Calculated properties

SnZrSe4 (space group P2/m) | PBE+D3(BJ) | average volume per atom: 25.2 Å³ per atom
antifluorite dilithium selenide (space group Fm-3m) | PBE | elastic tensor component C44: 27.70 GPa | Poisson's ratio (Voigt–Reuss–Hill average): 0.191 | speed of sound (longitudinal, polycrystalline): 4.934 km/s | transverse sound velocity v_t of the polycrystalline aggregate: 3.050 km/s | Debye temperature from elastic constants: 381.6 K
alpha-elemental boron, -0.75% [1-100] uniaxial strain | r2SCAN | energy difference ΔE with respect to the unstrained lattice: 0.583 meV/atom | σ_uniaxial (tensile > 0): -3.258 GPa
GaAgSTe (space group R3m) | PBEsol (remark: doubtful) | unit cell dimension c: 20.17 Å
Mg4CdZnO6 (space group P2/m), at 8 GPa | PBEsol (remark: without LO-TO splitting) | highest Γ-point phonon frequency: 642 cm-1
HfSi3C3Sn (space group P3m1) | rev-vdW-DF2 | average volume per atom: 14.1 Å³ per atom
Mg2Cd2SeTe3 (space group Cm), +0.8% uniaxial strain along [001] | PBEsol | average volume per atom: 31.9 Å³ per atom
InSbTe3, 2D form, in-plane ε_xx = ε_yy = -1% | PBEsol | calculated VBM–CBM gap: 0.20 eV